We ran DFT (r2SCAN) on the (191) face of Pt₆RhGe (Cmcm) and found that its surface energy is 1.60 J/m².
We ran DFT (r2SCAN) on the (111) surface of chalcopyrite CuGaS2 (I-42d) (remark: may be polar) and found that its surface energy is 0.74 J/m².
When the (001) face of Ta₂CuAgO₆ (C2/m) is calculated with DFT (r2SCAN), the surface energy is 0.75 J/m².
When the (101̄4) face of InSc₂S (R3̄m) is calculated with DFT (r2SCAN), the surface energy is 0.83 J/m².
We ran DFT (r2SCAN) on the (0001) face of HoNdB₂N₄ (R32) and found that its surface energy is 1.46 J/m².
We ran DFT (r2SCAN) on the (013) face of Ir₃RhSi₂ (P2₁/m) and found that its surface energy is 2.17 J/m².
We ran r²SCAN+rVV10 on the (021) surface of CdF2·2H2O (C2221) and found that its surface energy is 0.49 J/m².
When the (21̄0) face of SnGe₅ (P1̄) is calculated with r²SCAN+rVV10, the surface energy is 1.12 J/m².